monoclinic Sn3Ge5Se5Te3 (Pm), neutral tin vacancy (next to 2 Se and 1 Te), vs. pure elements, 32 atoms/cell; rVV10; formation energy 1.72 eV